Q: What does r2SCAN+rVV10 give for a free-standing (110) film of 8 cation layers cut from polar orthorhombic (Pca21) ZrO2 (polar axis c, at +1.5% biaxial strain, bare) (remark: not checked against measurements)?
A: The mean bond length in cation layer 1 (counted from the surface, mean of both faces) is 2.079 Å, the mean bond length in cation layer 2 (counted from the surface, mean of both faces) is 2.152 Å, the mean bond length in cation layer 3 (counted from the surface, mean of both faces) is 2.152 Å and the mean bond length in cation layer 4 (counted from the surface, mean of both faces) is 2.158 Å.

Q: What does r2SCAN+rVV10 give for a free-standing (110) film of 8 cation layers cut from polar orthorhombic (Pca21) HfO2 (polar axis c, in-plane lattice relaxed, with areas as cut, bare) (remark: not checked against measurements)?
A: The mean bond length in cation layer 1 (counted from the surface, mean of both faces) is 2.062 Å, the mean bond length in cation layer 2 (counted from the surface, mean of both faces) is 2.128 Å, the mean bond length in cation layer 3 (counted from the surface, mean of both faces) is 2.128 Å and the mean bond length in cation layer 4 (counted from the surface, mean of both faces) is 2.133 Å.